Calculated properties

Crystal & Case & Functional & Remark & Result \\
\hline
a free-standing (110) film of 4 cation layers cut from rutile (P42/mnm) TiO2 & 2×1 cell, with 1 × (O replaced by 2 Cl) on each face per 38 Å² cell & r2SCAN+rVV10 & the same calculation in HSE06 missed its lab check; the k-mesh can miss a band edge & mean bulk-based ionization potential (IP) of the top and bottom surfaces 8.12 eV \\
unsupported 6-cation-layer slab model of the rutile (P42/mnm) GeO2 (101) surface & 2×1 supercell, 2 NH3 adsorbed on each surface per 46 Å² cell & r2SCAN+rVV10 & the same calculation in HSE06 missed its lab check; sensitive to the arrangement of H; the k-mesh can miss a band edge & mean bulk-based ionization potential (IP) of the top and bottom surfaces 5.82 eV \\
isolated slab with 6 metal-atom layers built from bulk ferroelectric Pca21 ZrO2 in the (100) orientation & polar direction c, 3 O → 2 N exchanges at a density of 1 per 26 Å² on each side & one-shot HSE06 on r2SCAN+rVV10 orbitals and geometries & not checked against measurements; the k-mesh can miss a band edge & ionisation potential averaged over the two faces 7.46 eV; electron affinity χ (two-surface average) 3.30 eV \\
free-standing (211) slab of antipolar orthorhombic (Pbca) Hf0.5Zr0.5O2 with 5 cation layers & Miller indices referred to a 10.0 × 5.2 × 5.1 Å cell, alternating Hf and Zr planes, under -3% biaxial strain, clean surfaces & r2SCAN+rVV10 & the same calculation in HSE06 missed its lab check; the k-mesh can miss a band edge & ionisation potential from the bulk valence band maximum at the higher-vacuum-level face 7.72 eV; E_vac − E_VBM(bulk) on the side with the lower vacuum level 7.05 eV \\
free-standing (101) slab of tetragonal (P42/nmc) ZrO2 with 6 cation layers & indexed on a 3.6 × 3.6 × 5.2 Å cell, bare, doped with 1 Y for Zr and 1 interstitial H per 45 Å² cell, dopants in the middle layers & one-shot HSE06 on r2SCAN+rVV10 orbitals and geometries & not checked against measurements; the doped film is only metastable; the k-mesh can miss a band edge & ionisation energy I measured to the upper of the slab's two vacuum levels 7.91 eV; ionization energy (IE) on the side with the lower vacuum energy 7.59 eV; electron affinity of the surface with the higher vacuum level 2.59 eV; electron affinity χ at the face with the lower vacuum level 2.26 eV; calculated band gap Eg (counting any surface states) 5.33 eV \\
substrate-free ultrathin HfO2 film (polar orthorhombic Pmn21 parent phase, (010) orientation, 6 cation layers) & orientation given for a 3.4 × 5.1 × 3.8 Å bulk cell, each surface carrying 1 adsorbed H2O per 26 Å² & r2SCAN+rVV10 & not checked against measurements; sensitive to the arrangement of H; the k-mesh can miss a band edge & ionisation potential averaged over the two faces 6.75 eV; electron affinity χ (two-surface average) 2.00 eV; calculated band gap Eg (counting any surface states) 4.75 eV \\
freestanding ZrO2 membrane with (001) faces and 6 cation layers, derived from the monoclinic P21/c polymorph & unpassivated slab, 2×1 in-plane supercell, 2 In in place of Zr and 1 missing O per 54 Å², dopants in the second cation plane & r2SCAN+rVV10 & not checked against measurements; the k-mesh can miss a band edge & ionization potential (IP) at the face nearest the dopants 6.99 eV; ionization potential on the side away from the dopants 8.10 eV; surface electron affinity on the side of the slab closer to the dopants 3.42 eV; depth of the conduction band minimum below the vacuum level of the far face 4.54 eV; calculated band gap Eg (counting any surface states) 3.56 eV \\
a free-standing (001) film of 6 cation layers cut from antipolar orthorhombic (Pbca) ZrO2 & indexed on a 10.1 × 5.3 × 5.1 Å cell, bare, doped with 1 Si for Zr per 53 Å² cell, dopants in the second cation layer & r2SCAN+rVV10 & not checked against measurements; the k-mesh can miss a band edge & ionization potential (IP) at the face nearest the dopants 7.72 eV; ionization potential on the side away from the dopants 6.74 eV; surface electron affinity on the side of the slab closer to the dopants 4.08 eV; depth of the conduction band minimum below the vacuum level of the far face 3.10 eV; calculated band gap Eg (counting any surface states) 3.64 eV \\
a free-standing (0001) film of 6 cation layers cut from hexagonal (P-3m1) La2O3 & indexed on a 3.9 × 3.9 × 6.1 Å cell, 2×2 cell, bare, doped with 1 Si for La and 1 N for O per 53 Å² cell, dopants in the middle layers & one-shot HSE06 on r2SCAN+rVV10 orbitals and geometries & not checked against measurements; the k-mesh can miss a band edge & ionisation energy I measured to the upper of the slab's two vacuum levels 5.85 eV; ionization energy (IE) on the side with the lower vacuum energy 5.54 eV; electron affinity of the surface with the higher vacuum level 1.26 eV; electron affinity χ at the face with the lower vacuum level 0.95 eV; calculated band gap Eg (counting any surface states) 4.59 eV \\
isolated slab with 6 metal-atom layers built from bulk ferroelectric Pca21 HfO2 in the (100) orientation & polar axis: c, supercell: 1×2 (51 Å²), surfaces: bare, defects per supercell: 2 In_Hf + 1 V_O, dopant position: second cation layer & one-shot HSE06 on r2SCAN+rVV10 orbitals and geometries & not checked against measurements; the k-mesh can miss a band edge & ionization potential (IP) at the face nearest the dopants 8.08 eV; ionization potential on the side away from the dopants 8.44 eV; surface electron affinity on the side of the slab closer to the dopants 3.65 eV; depth of the conduction band minimum below the vacuum level of the far face 4.02 eV; calculated band gap Eg (counting any surface states) 4.43 eV \\